| Formula | Symmetry | System | Functional | Remark | Result |
|---|---|---|---|---|---|
| YAG (Y3Al5O12) | Ia-3d | Ti on Al's site, on the 16a site with 6 O neighbours at a mean 1.92 Å | DD-RSH-CAM | - | nearest-neighbour distance dNN of Ti (neighbour: O), charge -2 2.11 angstrom; displacement of Ti from the lattice site in charge state -2 0.03 angstrom |
| ceria (CeO2) | Fm-3m | Ti on Ce's site | HSE06 | this charge state isn't settled | nearest-neighbour distance dNN of Ti (neighbour: O), charge +4 1.89 angstrom; displacement of Ti from the lattice site in charge state +4 0.75 angstrom |